compound, symmetry, functional, result
GaCoSc3, "Fmmm, no. 69", DFT (r2SCAN), largest spin moment within a sphere 0.93 μB
ZnMg14Si, "P-6m2, no. 187", DFT (r2SCAN), mean Bader charge (Zn) -2.38 e; mean Bader charge (Si) -3.24 e
Sn2Ru3Nb2, "R3m, no. 160", DFT (r2SCAN), energy above hull 0.0 meV/atom; cohesive energy 5.85 eV/atom; density 9.84 g/cm³; formation energy with spin-orbit coupling -0.381 eV/atom
Rb4PoO4, "P-1, no. 2", DFT (r2SCAN), electron density of states mass 7.1 m_e; effective density of conduction states at 300 K 4.7e+20 per cm³; distance to the next conduction band 0.17 eV; hole mass 17 m_e; hole density of states mass 15 m_e; effective density of valence states at 300 K 1.4e+21 per cm³
UPaS4, "I41/amd, no. 141", DFT (r2SCAN), site moments (Pa) 0.47 μB; site moments (U) 2.36 μB; site moments (S) -0.05 μB
ScPd2Al2, C2/m, DFT (r2SCAN), permittivity at 633 nm (ε1) 0.86; permittivity at 633 nm (ε2) 18
AcRuSiH, P4/nmm, DFT (r2SCAN), mean Bader charge (Ac) 1.83 e; mean Bader charge (Ru) -1.07 e; mean Bader charge (Si) -0.01 e; mean Bader charge (H) -0.75 e
Fe2VTi, "Fm-3m, no. 225", DFT (r2SCAN), computed band gap 0.0 eV